| Formula | Symmetry | System | Method | Minimum Be–N interatomic distance in charge state -1 [Å] | Be dopant offset from the lattice site at q = -1 [Å] |
|---|---|---|---|---|---|
| Al₇BN₈ | Cm, no. 8 | Be incorporated on the Al sublattice, ordered alloy, Wyckoff position 4b, coordinated by 4 N at an average distance of 1.90 Å | DD-RSH-CAM | 1.74 | 0.08 |